Calculated properties

ωB97M-V/SMD//B3LYP-D4 with no outer waters predicts that [CrO₂(OH)₂] dissolved in water (tetrahedral geometry, singlet state) has a lowest Wiberg bond order from Cr to oxo of 1.78, a highest Wiberg bond order from Cr to oxo of 1.80 and a Wiberg bond order from Cr to hydroxide of 0.86.